First-principles data

Stillinger-Weber (force field) predicts that CdHgZn2Te4 in No. 160 has an elastic constant C44 of 15.21 GPa.